First-principles data

Formula	Symmetry	Case	Theory	Remark	Result
Si (silicon)	-	(As_Si–V_Si) defect complex, net spin moment: 1 μB for charge 0, 0 μB for charge -1	HISS	the spin is unsure; other motions may carry the capture; the carrier moves to other atoms on the way, and a lower barrier may exist; such barriers missed their lab check, and real ones can be far lower	Marcus capture barrier (hole capture at charge -1) 0.49 eV
β-Ga2O3	C2/m	Ag on Ga's site, on the Ga site with 6 O neighbours at a mean 2.00 Å, net spin 1 μB at charge +1 and 2 μB at charge 0	HSE06	the host also self-traps holes; such barriers missed their lab check, and real ones can be far lower	Marcus capture barrier (hole capture at charge 0) 0.00 eV